r2SCAN+rVV10 predicts that the polar AbA BcB configuration of parallel bilayer MoSe₂ (at -2% biaxial strain, sites lettered from the bottom, anions in capitals) (remark: not checked against measurements) has a 2D electron density lost by the bottom layer to the top layer of 1.21 ×10¹² cm⁻².
r2SCAN+rVV10 predicts that gadolinium-doped tetragonal Hf₀.₅Zr₀.₅O₂ (space group P42/nmc) with Gd on 12.5% of its cation sites and compensating vacancies on 3.12% of its O sites (clamped to the polar phase's (111) plane at -2% biaxial strain, in its own lowest orientation, one quasi-random Hf14Zr14Gd4O62 cell) (remark: the tetragonal cell is distorted, and is tetragonal only on average; nearer to cubic than to tetragonal) has a density of 8.361 g/cm³ and an effective frequency of the polar phonons of 268 cm^-1.
LAK on r2SCAN geometries predicts that a Zn atom (bonded to 4 O; 2.50 Å from the defect) at interstitial H (charge -1; as a hydroxyl; nearest metals Ga at 2.4 Å, Zn at 2.5 Å, Zn at 2.5 Å, Zn at 2.7 Å and Ga at 2.7 Å) in amorphous In-Ga-Zn oxide (In:Ga:Zn = 1:3:2) (remark: such values missed their lab check; a learned potential made the glass; metals trap two of the electrons, and in HSE06 such forms are almost never as stable as charge +1; includes a lasting rearrangement of the glass) has a ⁶⁷Zn NMR quadrupolar coupling parameter C_Q of -18.5 MHz.
scalar-relativistic ωB97M-V predicts that an isolated system of one neutral niobium atom and one neutral tellurium atom (lowest electronic state found, relative to the separate atoms) (remark: not checked against measurements) has an E_int at R = 1.4 Å of 52.97 eV, an E_int at R = 1.5 Å of 34.86 eV, an E_int at R = 1.6 Å of 22.38 eV, an E_int at R = 1.8 Å of 7.391 eV, an E_int at R = 2 Å of 0.412 eV and an E_int at R = 2.2 Å of -2.524 eV.
HSE06 on r2SCAN geometries gives an O atom (bonded to 1 In and 2 Zn at 1.95 to 2.03 Å) in amorphous In-Ga-Zn oxide (In:Ga:Zn = 1:3:6) (defect-free, quenched sample 4) (remark: such values missed their lab check; a learned potential made the glass) a C_Q(¹⁷O) of 6.22 MHz.
LAK on r2SCAN geometries predicts that an In atom (neighbours O at 2.19, 2.19, 2.20, 2.21, 2.29 and 2.30 Å; nearest metal Zn at 2.85 Å; 3.41 Å from the defect) at interstitial H (charge 0; as H on metal; nearest metals Zn at 1.9 Å, Zn at 2.2 Å, Zn at 2.7 Å, Zn at 2.7 Å and Zn at 2.9 Å) in a-InZnO (In:Zn = 1:3) (remark: a learned potential made the glass; this form is never the stable one in HSE06) has a spin-up minus spin-down s-electron count in the atomic PAW sphere of -0.002 electrons, a p-electron spin moment of the atom within its PAW sphere of -0.001 electrons and a spin-up minus spin-down d occupation in the atom's PAW sphere of 0.000 electrons.
RPBE//r2SCAN+rVV10 gives the etch reaction AlF3(s) + Hhfac(g) → AlF2(hfac)(g) + HF(g) of solid AlF₃ (space group R-3c) (remark: only r2SCAN+rVV10 has a lab check's verdict) a net reaction energy per atom removed of 1.16 eV.
DFT-r2SCAN gives F_O in amorphous In-Ga-Zn-O (In:Ga:Zn = 10:1:1) (charge -1, as a fluoride ion, with two electrons trapped near it, with F bonded to In at 2.14 Å, In at 2.21 Å) (remark: a learned potential made the glass; the ion has left its site, so it's more like an interstitial near a neutral vacancy; in a larger cell the conduction band may take its electrons) an ω_max of the defect (harmonic, host fixed) of 412 cm^-1 and a net atomic charge of that F from Bader analysis of -0.81 e.
HSE06 + Boltzmann transport with a constant relaxation time gives LaRu2Al2B (space group P4/mmm) (r2SCAN structure) (remark: the same calculation in r2SCAN missed its lab check on Hall coefficients for a constant mean free path) an ordinary low-field Hall coefficient RH for B ∥ a at 295 K (negative for electrons) of 7.20 ×10⁻¹⁰ m³/C, an initial slope dρ_H/dB of the ordinary Hall resistivity at 295 K for B ∥ c (negative if electron-like) of 0.467 ×10⁻¹⁰ m³/C and an orientation-averaged normal Hall coefficient at 295 K (low field, negative for n-type conduction) of 4.96 ×10⁻¹⁰ m³/C.
DFT-r2SCAN gives Si at the Σ3 (111)[1-10] symmetric tilt grain boundary of bcc W (one solute atom per 0.70 nm²) (remark: not checked against measurements) a segregation energy to the free surface, referenced to a substitutional solute in bulk W, most favourable site on either fracture surface (negative favours segregation) of -2.16 eV.
B2GP-PLYP-D3(BJ)//ωB97X-D3(BJ) predicts that the reaction BOBr(g) → BO(g) + Br(g) (remark: not checked against measurements) has a D_0 of 4.34 eV.
r2SCAN+rVV10 predicts that a Si atom (in C2H6Si; bonded to 2 C, and to 2 O of the surface) of the adsorbed product of the step O-H* + O-SiMe2(NMe2)* → (O)2SiMe2* + HNMe2 (earlier: SiMe2(NMe2)2 binds at O-H and loses NMe2 as HNMe2) on amorphous SiO2 with 4.1 OH per nm² (coverage 0.69 per nm²) (remark: one small patch, and a learned potential made the glass; the surface is metastable, as it has a lower form; the product may have lower forms) has a min. Si-C bond distance of 1.84 Å, a length of the longest silicon–carbon bond of 1.85 Å, a shortest adsorbate–surface Si–O distance of 1.65 Å, a max. Si-O bond length (adsorbate-substrate) of 1.68 Å and a height above the topmost non-hydrogen atom of the adsorbate-free surface of 0.6 Å.
DFT-r2SCAN gives Ir on Nb's site in amorphous NbN (mean over sites) (remark: not checked against measurements; a learned potential made the glass) a substitutional energy with respect to bulk iridium and bulk niobium of 2.55 eV.
DFT-HSE06 predicts that fluorine replacing oxygen neighboring fluorine at an interstitial site in monoclinic hafnium oxide (charge -1, spin 1/2, on the O site with 3 Hf at a mean 2.08 Å, about C1 symmetry, nucleus: Hf with 7 O at 2.05 to 2.26 Å, 3.42 Å from the atom with the most spin) (remark: hardly checked against measurements for such a metal; the orbital term is left out, and may be large; the isotropic part lacks core polarization) has a ¹⁷⁷Hf principal hyperfine coupling constant (smallest in magnitude) of 20.9 MHz, an intermediate-magnitude principal value of the ¹⁷⁷Hf hyperfine tensor of 22.3 MHz and a principal component of A(¹⁷⁷Hf) with the largest absolute value of 22.8 MHz.
PBE0-D3(BJ)/SMD//B3LYP-D4 predicts that the aqueous cleavage of the In-O bond of In(OH)2(H2O)-OIn(OH)2(H2O) (a cluster model of In2O3) by water (helped by NH3) (3 further explicit waters, etchant at 1 mol/L, hydrolysis) (remark: this method missed its lab check; the metal has fewer neighbors than in many solids, so may react far more easily than its film; the metal may hold too few waters; ωB97M-V's barriers on metals are below measured ones; forms with a further bridge, which can be much lower, were left out) has a Gibbs free energy barrier at 25 °C (largest rise from the reactants or any preceding minimum) of 35.2 kJ/mol and a log10 of the Eyring rate constant per bond (s⁻¹) at 25 °C and 1 M etchant of 6.6.
ωB97X-D3(BJ) gives gaseous Al(NEt2)3 (name: tris(diethylamido)aluminium) an Al Hirshfeld charge of 0.55 e and a Hirshfeld charge on each diethylamido ligand of -0.18 e.
r2SCAN+rVV10 predicts that the reaction Si-O + HF → Si-F + H-O of one molecule with one Si-O bond in fluorosilicate glass (SiOF) with 7% F (modelled as Si36F8O68) (at one 1.63 Å bond picked for a low transition state, with the attacked Si bonded to 4 O, and the leaving O to 2 Si at an angle of 132° to the bond, before the molecule comes) (remark: the glass is a bond-switching model) has a QTAIM charge of the attacked Si center of 3.28 e and a q_Bader(leaving O) of -1.62 e.
DFT-PBEsol gives Al_Ni–V_Ni defect complex in nickel monoaluminide (space group Pm-3m, No. 221) (remark: the same calculation in r2SCAN missed its lab check on diffusion in compounds) an E_f,eff (300 °C, stoichiometric composition) of 2.72 eV.
LC-ωPBE-D3(BJ)/SMD//B3LYP-D4 with no outer waters predicts that the aqueous equilibrium [SnF4(OH)2]²⁻ + HF ⇌ [SnF5(OH)]²⁻ + H2O (remark: not checked against measurements, and ωB97M-V/SMD's mean absolute error on binding constants is 8.1 log units) has a log10 equilibrium constant (25 °C) of 9.2.
DFT-PBEsol predicts that a random distribution of Al on the Cu sublattice of copper dialuminide (space group I4/mcm, No. 140) (2.9 per 100 lattice sites, or 9% of the Cu sites) has a density of 4.31 g/cm³ and a (V − V_perfect)/V_perfect at equal number of lattice sites (uncertainty ≥ 0.5 pp) of 1.3 %.
B2GP-PLYP-D3(BJ)//ωB97X-D3(BJ) gives the gas-phase dissociation MoCpCl(CO) → MoCp(CO) + Cl (remark: not checked against measurements; a ground state's spin is unsure; spin-contaminated) a D_0 of 4.42 eV.
harmonic transition-state theory on rev-vdW-DF2 gives the reaction BH2N(C(CH3)(NCH3))(CH3)* → Me-amd* + BH2* on Ir(111) (Me-amd: N,N'-dimethylacetamidinate) (remark: this method missed its lab check on barriers; a bond is so stretched that an adsorbate may be little more than its pieces; only an estimate, as no saddle converged; further bonds break past the saddle) a log10 of the forward rate coefficient in s⁻¹ at 200 °C of 5.5, a log10 of the forward rate coefficient in s⁻¹ at 300 °C of 7.0 and a log10 of the forward rate coefficient in s⁻¹ at 400 °C of 8.0.
ωB97X-D3(BJ) gives gaseous FCO⁻ (singlet, much stretched, anion of: fluoroformyl radical) a C Hirshfeld charge of -0.15 e, an O Hirshfeld charge of -0.29 e and a F Hirshfeld charge of -0.56 e.
r2SCAN-D4//PBE0-D3(BJ) predicts that the gas-phase reaction Zr(NMe2)3(NEtMe) → Zr(NHMe)(NMe2)3 + C2H4 (remark: not checked against measurements) has an enthalpy of activation at 298 K (one step) of 262.3 kJ/mol.
PBEsol on rescaled r2SCAN geometries (VASP) predicts that Bi_Si at a triple Shockley stacking fault (3SSF) of type (5,3) on (0001) in silicon carbide (space group P6₃mc, No. 186) (4H polytype, Zhdanov numbers counted towards the Si face, charge +1, relative to its hexagonal site in the bulk on the polar fault's lower-energy side) (remark: not checked against measurements; uncertain by about 0.01 eV from the potential step across the fault) has a site energy at 0.9 Å from the fault center toward the anion face (cubic stacking) of 0.199 eV, a site energy at 1.6 Å from the fault center toward the cation face (hexagonal stacking) of 0.189 eV and a site energy at 3.5 Å from the fault center toward the anion face (cubic stacking) of 0.125 eV.
PBEsol ΔSCF on r2SCAN+rVV10 geometries gives a surface Cu atom (bonded to 9 Cu, and to 2 C of the adsorbate; 0.1 Å above the adsorbate-free surface's top heavy atom) beside the adsorbed product of the step RuCp2 → Ru(C5H5)* + C5H5* on pristine Cu(111) (coverage 1.14 per nm²) (remark: its lab check passed, but had no case like this; the product may have lower forms) a Cu 2p3/2 core-level binding energy relative to EF (calibrated against one experimental peak) of 932.73 eV and a ΔEB(Cu 2p3/2) relative to the substrate line of -0.08 eV.
B2GP-PLYP-D3(BJ)//ωB97X-D3(BJ) predicts that the reaction NH₂Cl(g) → NH₂(g) + Cl(g) (remark: not checked against measurements) has a D_0 of 2.43 eV.
r2SCAN+rVV10 predicts that antipolar orthorhombic Pbca HfO₂ with cation fractions of 6.25% yttrium and 6.25% tantalum (stress-free, one quasi-random Hf28Y2Ta2O64 cell) has a cell volume per cation of 33.07 Å^3.
ωB97M-V//ωB97X-D3(BJ) predicts that the gas-phase ion-pair formation e⁻ + BCl2(OH) → BCl2⁺ + OH⁻ + e⁻ (remark: not checked against measurements) has a thermochemical threshold at 0 K of 11.86 eV.
r2SCAN+rVV10 gives the reaction O-[C4H12NSi]* + MoCl5 → O-MoCl4* + [C4H12NSi]Cl at a full inhibitor layer of bis(dimethylamino)dimethylsilane (bound by SiMe2(NMe2)2 + H* → SiC4H12N* + C2H7N; 1.8 per nm²), less one molecule per cell, on amorphous Al₂O₃ surface with an OH density of 7.2 nm⁻² (1.11 nm² cell) (remark: not checked against measurements; one patch of a glass that a learned potential made; other bonds change too; the slab has a lower form) a ΔE, separated reactants → adsorbed products of -1.14 eV and an overall reaction energy, separated reactants to separated products of -0.71 eV.
ωB97M-V//ωB97X-D3(BJ) gives the product complex of the gas-phase reaction Al(CH3CH(CH3)O)(CH3)2 + Si(OH)(OSiH3)3 → Al(OSi(OSiH3)3)(CH3)2 + CH3CH(CH3)OH (singlet; second reactant: a molecular model of a lone silanol; surface modeled: silica) (remark: not checked against measurements) a relative enthalpy ΔH at 298 K (isolated reactants taken as zero) of -150.8 kJ/mol.
DFT-r2SCAN predicts that Nb (space group Im-3m) (in shear on (001) along [100], other stresses relaxed) (remark: the structure may change to another form before the highest stress) has a true shear stress at a shear strain of 4.4% of 0.34 GPa, a true shear stress at a shear strain of 5.2% of 0.30 GPa, a true shear stress at a shear strain of 6.1% of 0.31 GPa, a true shear stress at a shear strain of 7% of 0.45 GPa, a true shear stress at a shear strain of 10.5% of 1.91 GPa and a true shear stress at a shear strain of 14% of 3.82 GPa.